At the r²SCAN level, LaRh3BAs (Cmcm) shows a volume of 16.9 A^3/atom.

At the r2SCAN+rVV10 level, La8AsSe3S4 (No. 166) shows a lightness (L*) of 46, an a* of 22, a b* value of -10 and a C*ab of 24.